Simulation summary

HSEsol gives an iron substitutional on manganese (Fe_Mn) in MnAl2O4 spinel (1 in 8) a calculated energy separation between the highest filled and lowest empty states of 3.363 eV, a M_tot per cell of 1 Bohr magnetons and a largest local spin magnetic moment μ_spin of 4.489 Bohr magnetons.